Hf<sub>5</sub>Au<sub>4</sub>In<sub>3</sub> (P-43m); r2SCAN; largest atomic moment: 0.28 μB; magnetisation: 0.04 T; size of the spin polarisation at Fermi level: 85 %
Hf<sub>2</sub>TiO<sub>5</sub> (C2/m); r2SCAN+U; net moment: 0.00 μB per atom
Mg<sub>3</sub>Mo (Cmcm); r2SCAN; volume: 18.9 Å³ per atom
GaSi5 (P-3m1); r2SCAN; energy of formation: 0.04 eV per atom
Cu<sub>3</sub>Be<sub>2</sub>O<sub>5</sub> (P4<sub>2</sub>/mmc); r2SCAN+U; volume: 9.1 Å³ per atom
I-Cu<sub>2</sub>WS<sub>4</sub> (I-42m); the RPA on formation and cohesion (on r2SCAN's orbitals); formation energy by the RPA: -0.47 eV per atom; cohesive energy by the RPA: 4.17 eV per atom
CoTiMoS<sub>6</sub> (R3m); r2SCAN+rVV10; calculated band gap: 0.00 eV
Co<sub>3</sub>Rh<sub>5</sub> (P6<sub>3</sub>/mmc); r2SCAN; volume: 12.8 Å³ per atom
Ca<sub>2</sub>PdZrO<sub>6</sub> (R3); r2SCAN; energy of formation: -2.57 eV per atom
GaTiO<sub>3</sub> (C2/m); r2SCAN+U; density: 3.89 g/cm³; energy above competing phases: 51 meV/atom
MnTcO<sub>3</sub> (Pnma); r2SCAN; net moment: 0.00 μB per atom
YAlB4 (P4/mmm); r2SCAN; volume: 10.8 Å³ per atom
LiFeSiO<sub>4</sub> (C222<sub>1</sub>); HSE06; mean altermagnetic splitting in HSE06: 0.038 eV
Sb<sub>2</sub>Po<sub>2</sub>Te (R-3m); r2SCAN+rVV10; volume: 34.0 Å³ per atom
CaFeCo8Si4 (I4/mcm); r2SCAN; calculated band gap: 0.00 eV
CuAl3Te5 (P1); BEEF-vdW; energy of formation: -0.39 eV per atom
BaCdSe<sub>2</sub> (Pnma); r2SCAN+rVV10; net moment: 0.00 μB per atom
Fe<sub>3</sub>Sc<sub>2</sub>GaO<sub>9</sub> (P-3c1); r2SCAN+U; volume: 10.9 Å³ per atom
TiMnCo4Ge2 (R-3m), (0001) surface; r2SCAN; surface energy: 2.44 J/m²
TbTe (P4/nmm); r2SCAN (remark: 4f moments left out); net moment: 0.00 μB per atom
Fe<sub>3</sub>RhO<sub>6</sub> (R3); r2SCAN+U; bulk modulus: 222 GPa
KHg4SbTe3 (P-43m); r2SCAN+rVV10; volume: 34.2 Å³ per atom
K<sub>2</sub>AgMg<sub>4</sub>Ga<sub>4</sub>NOF<sub>24</sub> (101) (Pm); r2SCAN (remark: perhaps lowered by a distortion); surface energy: 0.71 J/m²
HfNbNi2 (Pmmn); r2SCAN; net moment: 0.00 μB per atom